Formula  Symmetry  Case  Theory  Result  experiment
V15AgC8  Cm  -  r2SCAN  modulus of rigidity (G) 116 GPa; elastic modulus 296 GPa  -
Co$_{2}$FeAl  Fm-3m, No. 225  -  r2SCAN  theoretical density 7.38 g/cm^3; energy relative to the most stable decomposition products -8 meV/atom; cohesive energy per atom 4.81 eV/atom; D(E$_{F}$) 0.22 per eV per atom  -
YMnSi  P4/nmm, No. 129  -  r2SCAN+rVV10  magnetic moment 0.0 μB/atom  -
Ta$_{5}$Ga$_{2}$C$_{3}$  R-3m, No. 166  -  r2SCAN  theoretical density 13.26 g/cm^3; energy relative to the most stable decomposition products 0 meV/atom; cohesive energy per atom 7.41 eV/atom; D(E$_{F}$) 0.20 per eV per atom  -
CaAgIn4  Cmcm  -  r2SCAN  bulk modulus B 51 GPa  -
calcium scandate  Fd-3m, No. 227  spin-restricted  r2SCAN+U+rVV10  theoretical density 3.48 g/cm^3  CaSc2O4 (Pnma): density 3.89 g/cm³
MoNi3  Pmmn  -  r2SCAN  elongation ratio of the Wulff shape 1.02; equilibrium crystal shape (ECS) flatness 1.05; weighted surface energy of the Wulff shape 2.64 J/m2; formation energy E$_{f}$ of 5 nm NPs 0.188 eV/atom; equilibrium crystal shape (ECS) sphericity Ψ 0.95  -
La$_{7}$InAl$_{7}$TiO$_{24}$  P1, No. 1  -  r2SCANh  cell volume per atom 11 Å³ per atom  -
AgZn$_{2}$GaSe$_{4}$  I-42m, No. 121  -  an optimally tuned hybrid with spin-orbit coupling  computed energy band gap 2.2 eV  -
Ba$_{2}$TaN$_{3}$  C2/c, No. 15  -  r2SCAN  cell volume per atom 20 Å³ per atom  -
Ba$_{5}$V$_{5}$O$_{14}$  P-3m1, No. 164  (11-20) surface plane  r2SCAN  ΔE_H* (r2SCAN) -0.855 eV; r2SCAN-calculated adsorption energy E$_{ads}$ for CO -1.44 eV; atomic hydrogen adsorption energy minus CO adsorption energy from the r²SCAN meta-GGA 0.59 eV  -
Y2ScN3  P-3m1  interstitial Co  r2SCAN, against HSE06's band edges  depth of the defect's deepest level from the nearer band edge 0.34 eV  -